DFT results

Calculations on ScGaAl2N4 in Pm (+4.5% biaxial strain in the (010) plane) with PBEsol yield a lowest zone-centre optic mode frequency (negative when imaginary) of 139.4 cm^-1, a one-third of the trace of the high-frequency dielectric tensor of 5.770 and a n∞ (orientational average) of 2.402.